- the gas-phase ion-pair formation e⁻ + Mo(O)EtCl → Mo(O)Et⁺ (rearranged) + Cl⁻ + e⁻: PBE0-D3(BJ)//ωB97X-D3(BJ) (remark: not checked against measurements; a ground state's spin is unsure) thermodynamic threshold (T = 0 K) 8.31 eV
- theta-Al2O3, fluorine on the oxygen site, in its lowest form at each charge: DD-r2SCAN (remark: not checked against measurements) lowest principal elastic dipole moment at charge +1 and EF = Ev (positive sign: defect expands the lattice) 0.0 eV, middle principal elastic dipole moment at charge +1, Fermi level at VBM (sign convention: positive expands the crystal) 2.6 eV, maximum eigenvalue of the elastic dipole tensor Pij for q = +1 and EF = E_VBM (positive = expansive) 3.3 eV